Computed values

| formula | symmetry | system | theory | remark | r2SCAN E_act for surface dissociation of H2S (gas-phase initial state) [eV] |
|---|---|---|---|---|---|
| La2Pt6Al(10-10) surface | No. 164 | - | the study of a molecule's splitting in DFT (r2SCAN, on a path from the gas that only a learned potential relaxed) | on (10−10) | 0.00 |
| Pd2CdIn2(11-20) surface | No. 164 | - | DFT-r2SCAN | on (11−20), with the saddle 0.02 eV below the gas | 0.00 |
| ScNiSi(1 0 1) surface | No. 62 | - | the study of a molecule's splitting in DFT (r2SCAN, on a path from the gas that only a learned potential relaxed) | on (101) | 0.00 |
| Pd5SnSi | P4/mmm | (112) surface | DFT-r2SCAN | on (112), with the saddle 0.77 eV below the gas | 0.00 |
| RaPd2P4(2 1 1) surface | No. 139 | - | DFT-r2SCAN | on (211), with the saddle 0.17 eV below the gas | 0.00 |
| FeNi4Zn3(0 0 1) surface | No. 123 | - | the study of a molecule's splitting in DFT (r2SCAN, on a path from the gas that only a learned potential relaxed) | on the Ni side of (001) | 0.00 |
| CaPdBi(1 0 1) surface | No. 62 | - | the study of a molecule's splitting in DFT (r2SCAN, on a path from the gas that only a learned potential relaxed) | on (101) | 0.00 |
| Pd5Ga3 | Pbam | (201) surface | DFT-r2SCAN | on (201), with the saddle 0.37 eV below the gas | 0.00 |
| Sc4Ni3Ru(1 0 4) surface | No. 123 | - | DFT-r2SCAN | on (104) | 0.00 |
| C14 W2Ni3Si(11-22) surface | - | - | DFT-r2SCAN | on (11−22), with the saddle 1.04 eV below the gas | 0.00 |
| Pt2GaSi2(0001) surface | No. 194 | - | DFT-r2SCAN | on (0001), with the saddle 0.04 eV below the gas | 0.00 |
| TmPd2Si(1 0 1) surface | No. 62 | - | the study of a molecule's splitting in DFT (r2SCAN, on a path from the gas that only a learned potential relaxed) | on (101) | 0.00 |
| La3Pd2Cu9(1 2 3) surface | No. 71 | - | DFT-r2SCAN | on (123), with the saddle 0.57 eV below the gas | 0.00 |